Within r²SCAN, SrPu(PO4)2 (space group C2/m) is found to have a b-axis hole mass m_h,b of 8.8 m_0, a hole effective mass along a* of 9.3 m_0 and a hole effective mass along the c axis of 46 m_0.
Hf2ZrN (space group Cmmm) was studied in r²SCAN, where its ΔE_f equals -1.04 eV atom⁻¹.
Within r2SCAN+U, V2O3F3 (space group C2) is found to have a conduction-band density-of-states effective mass of 8.2 m_0, a N_C (300 K) of 5.9e+20 cm⁻³, an energy of the next same-spin conduction band above the lowest conduction band of 0.03 eV, a m_h* of 10 m_0, a m*_DOS,h of 15 m_0 and a hole effective density of states (Nv) at room temperature of 1.4e+21 cm⁻³.
Within r²SCAN, La8Al2Si (space group C2/m) is found to have a calculated energy band gap of 0.00 eV.